DFT results

compound, symmetry, system, functional, remark, energy of side-by-side H2O dissociation products with the DFT functional chosen for the trial [eV]
Sr3Ga2O6, I4/mmm, (001) surface, r²SCAN, "on (001), O next to Sr, H to O", -0.66